tetragonal V2Pd3 (I4/mmm)
functional: MS0
remark: doubtful: it includes the strain energy of another functional's geometry
formation energy: -0.3 eV per atom

FeRu7 (Fm-3m)
functional: PET-OMat-S (machine-learned potential)
remark: without LO-TO splitting
highest phonon wavenumber at q = 0 (without LO–TO splitting): 182 cm⁻¹

Pb2Hg2SnSe5 (R3m)
functional: PET-MAD-S 1.6 (machine-learned potential)
volume: 27 A^3/atom

cubic CoPt7 (Fm-3m), under biaxial strain of -2% in the (001) plane
functional: DFT (r2SCAN)
remark: doubtful
total magnetic moment per atom: 0.5 μB per atom

tetragonal MnFe2PdPt2 (P4mm), at the lattice parameters of MnFe2PdNi2
functional: DFT (PBEsol)
polycrystalline transverse sound velocity: 3.211 km s⁻¹
elastic Debye temperature θ_D: 467.4 K

hexagonal TiMnGaC (P-6m2)
functional: DFT (r2SCAN)
total magnetic moment per atom: 0.4 μB per atom

trigonal Ru2AgCu5 (P3m1), uniaxial strain ∥ [0001]: -1.5%
functional: DFT (r2SCAN)
lattice constant a: 2.641 Å
c-axis lattice parameter: 17.03 Å
calculated density: 10.13 g/cm³
average distance from each atom to its closest neighbor: 2.550 Å
shortest Ru nearest-neighbour distance: 2.605 Å
maximum distance from Ru to its first-shell neighbors: 2.886 Å

triclinic C18H12P4 (P-1), under an applied pressure of 2 GPa
functional: rev-vdW-DF2
m_h* (harmonic average over directions): 0.762 mₑ

L12 NbRu3 (Pm-3m)
functional: DFT-LDA
computed energy gap: 0.0 eV
experiment: NbRu3 (phase not stated): band gap = 0 eV (a metal, no gap)

ScPb2TaO6 (P4/mmm)
functional: DFT (PBEsol)
volume: 13 A^3/atom

tetragonal ErCr2Ga2 (I4/mmm)
functional: MACE-MPA-0 (machine-learned potential)
lowest Γ-point phonon frequency excluding acoustic modes (imaginary reported as negative): -74.02 cm⁻¹

LiSmPd2P2 (P-3m1)
functional: PET-OMat-S (machine-learned potential)
remark: without LO-TO splitting
highest phonon wavenumber at q = 0 (without LO–TO splitting): 366 cm⁻¹